Ca$_4$V$_3$O$_{10}$ (I4/mmm, tetragonal) was studied in SevenNet-0 (machine-learned potential), where its incompressibility equals 138 GPa. Pb$_5$ZnS$_3$Te$_3$ (P3m1, trigonal) was studied in PBEsol, where its median optical transition energy E$_{med}$ equals 2.235 eV. Sn2SSe3 (Cm) (Cm order with 50% unlike pairs) was studied in r2SCAN0, where its computed VBM–CBM gap equals 3.29 eV. Rb3TaSeTe3 (R3m) was studied in PET-OMat-S (machine-learned potential), where its elastic stiffness c44 equals 6.75 GPa, its VRH Poisson's ratio equals 0.316, its isotropic aggregate V$_P$ equals 1.988 km s⁻¹, its polycrystalline transverse sound velocity equals 1.030 km s⁻¹ and its Debye temperature (elastic) equals 97.34 K. FeCu$_3$ (I4/mmm, tetragonal) was studied in r2SCAN+rVV10, where its V/N equals 11.6 Å3/atom. Within HSE06, Cs2InSb (P21/m) (-1% uniaxial strain along [010]) is found to have a V/N of 49.7 Å3/atom. Ba$_2$CoKN (P4/mmm, tetragonal) was studied in PET-OMat-S (machine-learned potential), where its V/N equals 27.7 Å3/atom. Within HSE06, Pb4Sn3S7 (Imm2) (-4.5% uniaxial strain along [100]) is found to have an E$_{strain}$ of 13.14 meV per atom and a uniaxial stress (tension positive) of -3.418 GPa. UBi$_2$O$_6$ (P$\bar{3}$m1, trigonal) (+2% biaxial strain in the (0001) plane) was studied in r2SCAN, where its lattice parameter along the a axis equals 3.979 Å, its length of lattice vector c equals 9.295 Å, its density equals 9.797 g/cm3, its average nearest-neighbor distance equals 2.196 Å, its smallest first-neighbour distance of uranium equals 1.969 Å and its longest U bond length in the first coordination shell equals 1.969 Å. CrMnSe$_4$ (C2/m, monoclinic) was studied in rev-vdW-DF2, where its V/N equals 20.0 Å3/atom. BaSrLi$_2$S$_2$F$_2$ (P4mm, tetragonal) was studied in vdW-DF2, where its hole effective mass m$_h$* harmonically averaged over directions equals 1.114 mₑ, its Voigt–Reuss–Hill shear modulus equals 26.91 GPa, its polycrystalline Young's modulus (Hill) equals 67.69 GPa, its elastic stiffness c11 equals 96.70 GPa and its elastic stiffness c12 equals 17.50 GPa. Zn$_3$STe$_2$ (Imm2, orthorhombic) was studied in PBEsol, where its heat of formation equals -0.51 eV per atom. Within LDA, Lu3PtAu2 (P4/mmm) is found to have a lowest q = 0 optical phonon frequency ν$_{opt}$ (minus sign if imaginary) of 50.96 1/cm. RbRaF$_6$ (P3, trigonal) was studied in HSE06 (remark: doubtful: it includes the strain energy of another functional's geometry), where its energy relative to the Pm$\bar{3}$ ordering equals -192.2 meV per atom. Ta$_2$Ti$_2$Cu$_3$ (P3m1, trigonal) was studied in HSE06, where its heat of formation equals 0.06 eV per atom. Ca$_2$MnO$_3$ (Immm, orthorhombic) (+3.6% uniaxial strain along [010]) was studied in r2SCAN+rVV10 (remark: doubtful), where its hole effective mass m$_h$* harmonically averaged over directions equals 4.982 mₑ. Within PBEsol+SOC, Fe5Pt4 (I4/mmm) (spins alternating (001) planes) is found to have a net magnetic moment μ of 0.00 μB per atom. Within GLLB-SC, Hf$_5$SnN$_8$ (F$\bar{4}$3m, cubic) is found to have a hole effective mass m$_h$* harmonically averaged over directions of 0.692 mₑ. VMoNi8 (P4/m) was studied in r2SCAN, where its heat of formation equals -0.09 eV per atom. TaCu$_5$ (P4/mmm, tetragonal) was studied in MACE-MPA-0 (machine-learned potential) (remark: without LO-TO splitting), where its top zone-centre optical mode equals 220 1/cm. HgPb$_3$Se$_2$Te$_2$ (Cmmm, orthorhombic) was studied in PBEsol, where its V/N equals 29.7 Å3/atom. Within MACE-MPA-0 (machine-learned potential), Zr$_5$Al$_2$C$_3$ (R$\bar{3}$m, rhombohedral) is found to have a V/N of 16.5 Å3/atom. L12 Fe$_3$Ga (+2% uniaxial strain along [110]) was studied in r2SCAN, where its computed VBM–CBM gap equals 0.00 eV. Mg$_6$Cd$_2$Zn$_4$Te$_3$S$_9$ (Pm, monoclinic) was studied in r2SCAN, where its median optical transition energy E$_{med}$ equals 6.364 eV. Within PBEsol, Mg$_3$HfTi$_2$Ag$_6$ (Cmmm, orthorhombic) (+2% uniaxial strain along [100]) is found to have a near-Fermi-level density of states (DOS, window half-width ≈ 0.4 eV) of 0.712 states/eV per atom, a spin polarization around the Fermi energy of 6.21 %, a maximum local spin moment of 0.813 μB, an E$_{strain}$ of 1.382 meV per atom and a uniaxial stress (tension positive) of 1.512 GPa. YInHf2O7 (Imma) (on the lattice of YInIr2O7) was studied in r2SCAN+rVV10, where its computed direct band gap equals 1.961 eV. Within PBEsol, C$_{24}$H$_{56}$BiI$_9$N$_4$ (P$\bar{1}$, triclinic) (+1.5% uniaxial strain along [010]) is found to have an E$_{strain}$ of 0.021 meV per atom and a uniaxial stress (tension positive) of 0.093 GPa. Fe$_4$CoSn$_2$ (R$\bar{3}$m, rhombohedral) (at 3 GPa) was studied in SCAN+rVV10, where its near-Fermi-level density of states (DOS, window half-width ≈ 0.2 eV) equals 0.453 states/eV per atom, its spin polarization around the Fermi energy equals -31.23 % and its maximum local spin moment equals 2.789 μB. Within HSE06, Y$_3$PdIn$_5$ (P$\bar{6}$2m, hexagonal) is found to have a V/N of 24.0 Å3/atom. Within PET-OMat-S (machine-learned potential), Zr$_3$InN (Pm$\bar{3}$m, cubic) is found to have a V/N of 18.4 Å3/atom. Ti$_4$Pd$_3$Au (Pm, monoclinic) was studied in r2SCAN, where its near-Fermi-level density of states (DOS, window half-width ≈ 0.2 eV) equals 0.833 states/eV per atom, its spin polarization around the Fermi energy equals 31.92 % and its maximum local spin moment equals 0.904 μB. Te4As3PSe2 (Cm) was studied in MACE-MPA-0+D3(BJ) (machine-learned potential), where its heat of formation equals -0.01 eV per atom.